Simulation summary

## Pd5PtB4 (C2, monoclinic)
HSE06 results
formation energy: -0.28 eV/atom

## HfS2Cl2 (C2/m)
r²SCAN+D3(BJ) results
formation energy: -1.67 eV/atom

## Co2ZnSi (Fm-3m, cubic)
r²SCAN results
formation energy: -0.24 eV/atom

## CuSnO3 (R-3, rhombohedral)
LDA results
remark: doubtful: it includes the strain energy of another functional's geometry
formation energy: -1.34 eV/atom

## Au2Rh2Ge2Se5S3 (Cm)
MACE-MPA-0 (machine-learned potential) results
formation energy: -0.27 eV/atom

## Ca3MgIn (Cmcm, orthorhombic)
r²SCAN results
formation energy: -0.30 eV/atom

## CuAs2Se (P3m1, trigonal), nanosheet, 1 monolayer
LDA results
formation energy: 0.11 eV/atom

## KBiTe2 (R-3m, rhombohedral)
PET-OMat-S (machine-learned potential) results
formation energy: -0.62 eV/atom

## ordered CaGa2Sn0.25Ge0.75 (I4/mmm, tetragonal)
OFR2 results
remark: doubtful: it includes the strain energy of another functional's geometry
formation energy: -0.27 eV/atom

## CrIr5 (P-62m, hexagonal)
r²SCAN-L results
remark: doubtful: it includes the strain energy of another functional's geometry
formation energy: -0.06 eV/atom

## Pt2Ni12Si7 (P-6, hexagonal)
r²SCAN results
formation energy: -0.51 eV/atom

## Ti2NbVO8 (Imm2, orthorhombic)
r²SCAN results
formation energy: -3.06 eV/atom

## CaRh2GeP (I4mm, tetragonal)
MS0 results
remark: doubtful: it includes the strain energy of another functional's geometry
formation energy: -0.92 eV/atom

## ordered Ba0.2Ca0.8Te (C2/m, monoclinic)
LDA results
remark: doubtful: it includes the strain energy of another functional's geometry
formation energy: -1.67 eV/atom

## Ag4Al2Ga (Pm, monoclinic)
PET-MAD-S 1.6 (machine-learned potential) results
formation energy: 0.00 eV/atom

## RhSb2 (P21/c, monoclinic)
PET-OMat-S (machine-learned potential) results
formation energy: -0.44 eV/atom